{"formula": "LuAlCl6", "sg": "C2", "xc": "optB88-vdW", "V/N [Å3/atom]": 25.1}
{"formula": "Mg2CaBN3", "sg": "P63/mmc", "case": "-1.5% biaxial strain in the (0001) plane", "xc": "HSE12", "lowest q = 0 optical phonon frequency ν_opt (minus sign if imaginary) [cm^-1]": 49.84}